First-principles data

trigonal Ga2InP2As (space group P3m1), arsenic-site carbon (CAs) (site 2 of 2), site fraction 1/6
functional: GGA-PBEsol
remark: doubtful
ΔE_sub: 2.7 eV

LaScTiIr2 (space group I-4m2), Hf substituting for Sc, 1 in 5
functional: r2SCAN+SOC
ΔE_sub: -0.1 eV

B2 PdCu (space group Pm-3m), Lu substituting for Pd, 1 in 16
functional: GGA-PBEsol
ΔE_sub: -1.9 eV

TiSnSe4 (space group P-3m1), Sb substituting for Ti, 1 in 6
functional: HSE06+D3(BJ)
ΔE_sub: 3.2 eV

trigonal ZnAg7Au3 (space group P3), gold-site copper (CuAu), site fraction 1/9
functional: DFT-LDA
remark: doubtful: it includes the strain energy of another functional's geometry
ΔE_sub: 0.4 eV

rhombohedral Cu8AgSe6 (space group R-3), selenium-site tellurium (TeSe), site fraction 1/12
functional: GGA-PBEsol
remark: doubtful: the cells may differ in a second way, such as a distortion that only some of them made, so their differences needn't come from the stated change
ΔE_sub: 0.2 eV

YCr2O6 (space group P-31m), Ti substituting for Cr, 1 in 6
functional: SCAN+rVV10
remark: doubtful: it includes the strain energy of another functional's geometry
ΔE_sub: -3.6 eV

rhombohedral BiBaO3, bismuth-site germanium (GeBi) (site 2 of 2), site fraction 1/6
functional: HSE06 hybrid DFT
remark: doubtful: it includes the strain energy of another functional's geometry
ΔE_sub: -1.4 eV

trigonal Cu2IrMg3 (space group P-3m1), copper-site nickel (NiCu) (site 3 of 3), site fraction 1/12
functional: HSE06 hybrid DFT
ΔE_sub: 0.0 eV

monoclinic BiAlSr2O6 (space group P21/c), aluminum-site germanium (GeAl), site fraction 1/4
functional: SG4
remark: doubtful: it includes the strain energy of another functional's geometry
ΔE_sub: 2.8 eV

rhombohedral NiCo3As3S5 (space group R3), cobalt-site zinc (ZnCo), site fraction 1/6
functional: SevenNet-0 (machine-learned potential)
ΔE_sub: 0.9 eV

trigonal ZrSiC2 (space group P3m1), zirconium-site tantalum (TaZr), site fraction 1/9
functional: DFT-LDA
remark: doubtful: it includes the strain energy of another functional's geometry
ΔE_sub: 0.4 eV